DFT results

compound  symmetry  case  method  remark  computed E_g [eV]
CoNbO3  R-3  -  LDA  not the ground state  0.00
HfN₅NbZr₃  Imm2  -  PBEsol  -  0.00
C₂N₂Nb₃W  P3m1  -  PBEsol  -  0.00
Cd₆S₂SeTe₃  P3m1  uniaxial strain ε = +2% along [0001]  HSE06  -  0.87
Ta2TiSiC4  P3m1  P3m1 order with 20% unlike pairs  HSEsol  -  0.00
HfZr4CN4  R3m  +1% uniaxial strain along [1-100]  rMS-RPBEl  -  0.00
SnZr₂  P6₃/mmc  lattice parameters set to Ti₂Sn values  LAK  -  0.00
BaRh₃Zn₂  P6/mmm  (0001) biaxial strain, ε_∥ = -3.6%, ε_⊥ = 0  HSE06  -  0.00